| Crystal | Symmetry | System | Functional | Theoretical direct band gap [eV] |
|---|---|---|---|---|
| ordered Hf₀.₅Ti₀.₅O₂ | P4̄2₁m | -2.4% (110) biaxial strain | GGA-PBE | 2.544 |